Task: estimate the r²SCAN+rVV10 result for the (10-10) surface of Ti5AgSn3 (space group P63/mcm).
Answer: work function 4.42 eV

Q: What does r²SCAN give for ScIr7 (space group Fm-3m)?
A: The bulk modulus is 323 GPa.

Task: estimate the r²SCAN result for a neutral Ni vacancy in L11 NiCu (μ_Ni at the Ni-rich limit).
Answer: formation energy 1.49 eV

Q: What does r²SCAN give for Ba2ScPt7As3 (space group I-4m2)?
A: The theoretical band gap is 0.00 eV.

Task: estimate the r²SCAN+rVV10 result for LiYbBi (space group Pnma).
Answer: formation energy -0.90 eV per atom

Task: estimate the r²SCAN result for monoclinic Ag2CO3.
Answer: bulk modulus 65 GPa

Q: What does r²SCAN0 give for Y8TcSi7O28 (space group Cm) (remark: the magnetic order is undecided)?
A: The net magnetic moment is 0.02 μB per atom.

Task: estimate the r²SCAN result for the (131) surface of Tb2NiRh2 (space group Cmce) (no spin).
Answer: work function 3.45 eV

Q: What does GGA-PBEsol give for Ta4MoC4 (space group I4/m)?
A: The shear modulus is 199 GPa and the Young's modulus is 490 GPa.

Task: estimate the r²SCAN result for Ba2Ni5Ge4 (space group C2/m).
Answer: net magnetic moment 0.00 μB per atom

Q: What does r²SCAN give for Li6Pt2Cu (space group P6/mmm)?
A: The formation energy is -0.39 eV per atom.

Q: What does r²SCAN give for TiSn4O10 (space group P-1)?
A: The electronic permittivity by r2SCAN is 4.54.

Task: estimate the r²SCAN result for Mg3Ag7In2(116) (space group I4/mmm).
Answer: work function 4.27 eV

Task: estimate the r²SCAN result for NaPt2Ga4 (space group Pnma).
Answer: formation energy -0.56 eV per atom

Q: What does HSE give for Sb2O2(SO4) (space group C2/c)?
A: The volume is 15.3 Å³ per atom.

Task: estimate the HSE result for YSc15In32O72 (space group P3).
Answer: theoretical band gap with spin-orbit coupling 3.98 eV

Task: estimate the r²SCAN result for Y2Cu16Al (space group R3m).
Answer: bulk modulus 131 GPa

Task: estimate the r²SCAN result for Zr32SiTe31 (space group Cm).
Answer: theoretical band gap 0.00 eV

Q: What does r²SCAN give for NiPd3 (space group I4/mmm)?
A: The volume is 14.0 Å³ per atom.

Task: estimate the r²SCAN result for MnPd2 (space group I4/mmm).
Answer: net magnetic moment 0.00 μB per atom

Q: What does r²SCAN give for ScCo3C (space group Pm-3m)?
A: The volume is 11.2 Å³ per atom.

Q: What does r²SCAN+U+rVV10 give for ZnAu2O4 (space group I41/amd)?
A: The shear modulus is 28 GPa and the Young's modulus is 77 GPa.

Q: What does r²SCAN+rVV10 give for NaGeNbO5 (space group P21/c)?
A: The shear modulus is 45 GPa and the Young's modulus is 115 GPa.

Task: estimate the r²SCAN result for Pt2CuB (space group Cmcm).
Answer: net magnetic moment 0.00 μB per atom